First-principles data

Within the study of a defect (r2SCAN+rVV10, against HSE06's band edges), As_Se in cesium yttrium selenide CsYSe2 [R-3m] is found to have a classical barrier for nonradiative carrier capture of 0.74 eV, an acceptor PL peak energy of 1.17 eV and a defect formation energy at mid-gap under the most favorable growth conditions of 1.03 eV.
SrFeIrO6 [C2] was studied in DFT-r2SCAN, where its volumetric mass density equals 5.87 g/cm^3 and its cohesive energy Ec equals 4.93 eV per atom.
Within DFT-r2SCAN, intermetallic MnNi7 [P4/mmm] is found to have a bulk elastic modulus of 202 GPa.
Within r2SCAN+rVV10, monoclinic TaRbO3 is found to have an E_f of -2.89 eV per atom.